HfNiGe (#62) by r²SCAN -> incompressibility 172 GPa
Zn2Ti3O8 (P63mc), Cu on Ti's site by the study of a defect (r²SCAN, against HSE06's band edges) -> defect formation enthalpy at mid-gap EF under the growth conditions most favourable to the defect 1.24 eV
beta-NaFeO2-type magnesium silicon nitride by HSE -> enthalpy of formation -1.25 eV/atom
NiTiTeO6 (#163) by r²SCAN+U -> enthalpy of formation -1.86 eV/atom